[PBEsol] IrIn6Se2S (space group P1): B_0 = 36 GPa